CaIn2Si2 (space group P4mm, tetragonal) by MACE-MPA-0 (machine-learned potential) => lowest q = 0 optical phonon frequency ν_opt (minus sign if imaginary) 73.12 cm-1